Formula	Space group	System	Theory	Remark	Result
amorphous 1:2:1 indium-gallium-zinc oxide	-	O atom (neighbours Zn at 1.87 Å (which has 4 O), Ga at 1.90 Å (3 O), In at 2.04 Å (5 O); 3.27 Å from the defect) at an O vacancy (charge 0; the missing O was bonded to 2 Ga and 1 Zn; nearest metals Zn at 1.6 Å, Ga at 1.7 Å, Ga at 2.3 Å, Ga at 2.8 Å and Zn at 3.7 Å), spectral broadening 1 eV, measured ZnO peak used as the energy calibration standard	r²SCAN with half a core hole	not checked against measurements; a learned potential made the glass	X-ray absorption cross-section σ at O K-edge peak 1 of 3 0.88 Mb; O K-edge XAS peak cross-section (peak 2 of 3) 0.95 Mb; O K-edge absorption cross section at the 3rd of 3 peaks 0.50 Mb
AlN (aluminium nitride)	-	complex of Hf on the Al site and Hf on the Al site, lowest formation energy configuration for each q	r²SCAN	not checked against measurements	minimum eigenvalue of the elastic dipole tensor P(q = +1), electron chemical potential at the VBM (positive for a defect that expands the host) 19.8 eV; elastic dipole P_mid (intermediate eigenvalue, positive for outward expansion of the crystal), charge +1, E_F = VBM 22.5 eV; largest principal value of the elastic dipole tensor in charge state +1 with the Fermi level at the VBM (positive for lattice expansion) 25.0 eV
zinc-blende AlAs	F-43m	Te on As's site next to a vacancy of Al, charge -2, atom: Al with 3 As at 2.45 Å and 1 Te at 2.63 Å, 2.6 Å from the defect	PBEsol ΔSCF on r²SCAN geometries	such values missed their lab check, which had only other elements; one k-point can split like atoms by about 0.3 eV	ΔE_B(Al 2p) relative to the perfect crystal -0.41 eV
GaN (gallium mononitride)	-	complex of B on the Ga site and In on the Ga site, net charge 0 e	r²SCAN	such values missed their lab check, which had only other elements	initial-state Ga 2p core-level shift ΔE_B with respect to the perfect crystal for the atom at 2.7 Å from the defect centre 0.09 eV; initial-state Ga 2p core-level shift ΔE_B with respect to the perfect crystal for the atom at 3.5 Å from the defect centre 0.07 eV; initial-state chemical shift of the Ga 2p binding energy with respect to the defect-free host, averaged over 4 atoms located 4.1 Å from the center of the defect 0.08 eV; initial-state Ga 2p core-level shift ΔE_B with respect to the perfect crystal for the atom at 4.7 Å from the defect centre 0.05 eV
aqueous conversion of [Zr(C6H4NO2)(OH)(H2O)5]²⁺ (dodecahedral, singlet, ligand bound by 1 carboxyl O and 1 ring N) to [Zr(C6H4NO2)(OH)(H2O)4]²⁺ (pentagonal bipyramidal, singlet, ligand bound by 1 carboxyl O and 1 ring N)	-	balanced by liquid water; ligand, in any protonation state: picolinate	PBE0-D3(BJ)/SMD//B3LYP-D4 with no outer waters	not checked against measurements	ΔG⦵ at 25 °C -15.6 kJ/mol
amorphous 2:3:1 indium-gallium-zinc oxide	-	O atom (of a hydroxyl; neighbours Ga at 2.03 Å (which has 5 O), Ga at 2.05 Å (6 O), Ga at 2.28 Å (6 O); H at 0.978 Å; 0.98 Å from the defect) at interstitial H (charge +1; as a hydroxyl; nearest metals Ga at 2.4 Å, Ga at 2.5 Å, In at 2.7 Å, Ga at 2.9 Å and Ga at 3.0 Å)	LAK ΔSCF on r²SCAN geometries	a learned potential made the glass; without the cell's charged background, about 0.2 eV higher per unit of positive charge	oxygen 1s core-level binding energy minus its mean value in the film without defects 1.44 eV
ScAl	Pm-3m	dissolved Ga, rich limits set by the pure elements or spontaneous vacancies, ignoring other compounds	r²SCAN	this method missed its lab check; this route is in doubt	Q (V_Sc mechanism, equilibrium, Sc-rich, from the most stable site) 4.61 eV; equilibrium activation energy Q for diffusion via Al vacancies in the Sc-rich limit, measured from its lowest-energy site 3.11 eV; equilibrium activation energy Q for diffusion via Sc vacancies in the Al-rich limit, measured from its lowest-energy site 1.65 eV; Q (V_Al mechanism, equilibrium, Al-rich, from the most stable site) 4.10 eV
monoclinic hafnium(IV) oxide	-	complex of S on the O site and Y on the Hf site, charge 0, spin 1/2, on the O site with 3 Hf at a mean 2.08 Å, about C1 symmetry, nucleus: Hf with 6 O at 2.07 to 2.19 Å and 1 S at 2.46 Å, 2.46 Å from the atom with the most spin	HSE	this charge is never the stable one; the isotropic part lacks core polarization	¹⁷⁷Hf principal hyperfine coupling constant (smallest in magnitude) -12.5 MHz; intermediate-magnitude principal value of the ¹⁷⁷Hf hyperfine tensor -13.1 MHz; ¹⁷⁷Hf principal hyperfine coupling constant (largest in magnitude) -14.9 MHz
interstitial-type H defect near the interface of an orthorhombic HfO₂(100) layer on non-crystalline SiO₂	-	depth of 1.8 Å in amorphous SiO₂ from interface 1, 1 O neighbor(s) in charge state +1, 1 Si neighbor(s) in charge state -1	HISS	one site in one model; shallow levels aren't counted	stable charge state with the Fermi level at the VBM of orthorhombic HfO₂ 1 e; lowest-formation-energy charge state at the CBM of orthorhombic HfO₂ -1 e
α-quartz SiO2(10-10) with 7.6 vicinal silanols per nm², after replacing 2.3 OH per nm² by Cl	-	reaction OH(surface) + 1/2 Cl2(g) → Cl(surface) + 1/2 O2(g) + 1/2 H2(g), cell area 1.31 nm²	RPBE//r²SCAN+rVV10	not checked against measurements	average reaction energy from zero to this coverage 1.97 eV
surface reaction Al(CH₃)₂I* → Al(CH₃)I* + CH₃* on η2 CuAl(001) (Al/Cu termination, b < c < a setting)	-	-	harmonic transition-state theory on rev-vdW-DF2	this method missed its lab check on barriers	log₁₀ of the forward rate constant k_f (s⁻¹) at 200 °C 10.9; log₁₀ of the forward rate constant k_f (s⁻¹) at 300 °C 11.3; log₁₀ of the forward rate constant k_f (s⁻¹) at 400 °C 11.5; base-10 logarithm of the per-site reverse rate constant in s⁻¹ at 300 °C and unit coverages 9.4; log10 of the reaction probability per incident gas molecule at 300 °C 0.0
a Ga vacancy near the interface of Al2O3 on In0.5Ga0.5As(110)	-	9.1 Å into the In0.5Ga0.5As from interface 2, the lower (110) face of In0.5Ga0.5As against Al2O3, at a site bonded to 4 As	HSE	one site in one model; a metastable level; this method missed its lab check; includes rebonding	optical (vertical) defect level for charge -2 → -3, referenced to the valence band edge of In₀.₅Ga₀.₅As 0.76 eV; E_rel (q: -2 → -3, after the vertical transition) 0.38 eV; configuration coordinate displacement ΔQ for the -2/-3 transition 9.4 amu^½ Å